Crystal & System & Functional & Remark & Mean length of the stretching bonds [Å] & Cartesian force constant between the bond's two atoms (along the bond) [eV/Å²] \\
\hline
alpha-quartz SiO2(10-10) carrying 7.6 vicinal silanols per square nanometre & band of the symmetric C-H stretch of CH3 bonded to Si (3 modes per cell) at the reacting site after the step O-H* + SiMe3(NMe2) → O-SiMe3* + HNMe2, 1.3 nm² supercell & r²SCAN+rVV10 & the product may have lower forms & 1.094 & 30.1 \\